When a (110)-oriented Y3Ge2 surface (P4/mbm, #127) is calculated with r2SCAN meta-GGA, the WF is 2.81 eV.
When In2Nb5 (I4/mmm, #139) is calculated with r2SCAN meta-GGA, the Wulff-averaged surface energy is 0.83 J/m², the relative area of the most exposed facet family in the Wulff construction is 66 %, the flatness of the Wulff polyhedron is 3.66, the equilibrium crystal shape (ECS) elongation is 1, the particle sphericity from the Wulff construction is 0.69 and the E_form (5 nm NP) is 0.211 eV per atom.
When In16PdZn7O32 (P-43m, #215) is calculated with r2SCANh, the calculated VBM–CBM gap is 1.79 eV.
When interstitial O (O_i) in kyanite (Al2SiO5) is calculated with the study of a defect (r2SCAN, against HSE06's band edges), the E_f(defect) at EF = (EV + EC)/2 for the most favorable chemical potentials is 4.09 eV and the formation energy of the interstitial with the Fermi level at midgap, referenced to the pure element is 2.99 eV.
We ran r2SCAN meta-GGA on the (11-21) surface of Nb7S8 (P3m1) and found that its surface energy is 1.07 J/m².
When BaSb2Se4 (P21/c) is calculated with derived from HSE06, and from the study of doping limits (r2SCAN+rVV10, against HSE06's band edges), the separation of the n-type and p-type Fermi-level pinning energies is 1.24 eV.
We ran r2SCAN+rVV10 on a (001)-oriented Cu2AgAsSe4 surface (I-42m, #121) and found that its surface energy is 0.47 J/m².
When a neutral Te vacancy (V_Te) in Zn3MgTe4 (P-4m2, #115) is calculated with r2SCAN+rVV10, the M_tot(with vacancy) − M_tot(pristine) is 0.00 Bohr magnetons.
When the (110) surface plane of lime (CaO) is calculated with the study of adsorption in HSE06+D4 (starting from r2SCAN's structures), the F adsorption energy (HSE06+D4) is 0.448 eV.
When Zn2K4Cs2O5 (P42/mnm, #136) is calculated with HSE06 hybrid DFT, the calculated VBM–CBM gap is 3.09 eV.
We ran HSE06 hybrid DFT on CrLu7Gd8O24 (P-1, #2) and found that its calculated VBM–CBM gap is 4.96 eV.
We ran r2SCAN+rVV10 on the (10-14) surface of SrGaGe (P63/mmc) and found that its WF is 3.52 eV.
When Y6SbS4 (Cmcm) is calculated with r2SCAN meta-GGA, the atomic volume is 23.3 Å3/atom.
In experiments on ZrSiO4 (I41/amd), the band gap is 6.5 eV (body-centred tetragonal, approximate). When zircon (ZrSiO4) is calculated with QSGW with the vertex, the vertex-corrected QSGW band gap is 8.16 eV and the minimum vertical gap Eg,dir at the vertex-corrected QSGW level is 8.47 eV.
When Tl2Se5 (C2/m) is calculated with r2SCAN+rVV10, the ρ_calc is 6.89 g/cm^3, the energy relative to competing phases is 16 meV atom⁻¹ and the atomisation energy per atom is 2.78 eV per atom.
When Ga2Cd2Se5 (P21, #4) is calculated with the study of doping limits (r2SCAN+rVV10, against HSE06's band edges), the CBM energy minus n-type Fermi-level pinning energy is 0.25 eV and the E_pin(p-type) − E_VBM is 0.54 eV.
When anti-CdI2-type Ta2C is calculated with r2SCAN meta-GGA, the equilibrium crystal shape (ECS) elongation is 1.01, the flatness of the Wulff polyhedron is 1, the relative area of the most exposed facet family in the Wulff construction is 75 %, the Wulff-averaged surface energy is 2.846 J/m², the E_form (5 nm NP) is -0.363 eV per atom and the particle sphericity from the Wulff construction is 0.88.
We ran HSE06 hybrid DFT on Mo2Cu3O9 (P-1, #2) and found that its formation energy per atom is -1.43 eV per atom.
When the (111) surface of HgZn7In8P8S8 (P1) is calculated with r2SCAN meta-GGA, the surface energy is 0.65 J/m².
When Ag2GeSeS2 (Imm2, #44) is calculated with r2SCAN+rVV10, the atomic volume is 23.1 Å3/atom.
When a (001)-oriented BiLa6S4 surface (Cmcm, #63) is calculated with r2SCAN+rVV10, the surface energy is 0.92 J/m².
When Al4BaS7 (Pmn21, #31) is calculated with evGW0 from r2SCAN, the evGW0 direct band gap is 5.45 eV.
We ran r2SCAN meta-GGA on the O interstitial (O_i) in B20 CoSi (P213, #198) and found that its binding energy for single-O insertion is -0.98 eV, its V(host + one O atom) − V(host) is 12.7 Å^3 and its ΔM_tot of the cell on adding one O atom is 1.36 Bohr magnetons.
When HfYN2 (R-3m, #166) is calculated with DFT (PBEsol), the atomic volume is 12.6 Å3/atom.
We ran r2SCAN+rVV10 on Sn7CrZn8Ag16Te8S24 (Cm, #8) and found that its net magnetic moment μ is 0.00 μB/atom.
When the (110) surface of Ir2ZnSi (Fm-3m) is calculated with r2SCAN meta-GGA, the WF is 5.08 eV.
We ran r2SCAN+rVV10 on PdBiS (P213, #198) and found that its ρ_calc is 9.17 g/cm^3, its energy relative to competing phases is -12 meV atom⁻¹, its atomisation energy per atom is 3.77 eV per atom and its Fermi-level density of states is 0.34 per eV per atom.
We ran G0W0 with spin-orbit coupling on SnGa2Te (I-42d, #122) and found that its calculated VBM–CBM gap is 0.36 eV.
We ran r2SCAN meta-GGA on Al7C3N3 (P63mc, #186) and found that its formation energy per atom is -0.80 eV per atom.
We ran r2SCAN+rVV10 on TaIrO4 (I41md, #109) and found that its net magnetic moment μ is 0.00 μB/atom.
We ran DFT (PBEsol) on a (100)-oriented Ti4As3 surface (I-43d, #220) and found that its WF is 4.17 eV.
We ran r2SCAN meta-GGA on Nb4AlC2 (Cmcm) and found that its net magnetic moment μ is 0.00 μB/atom.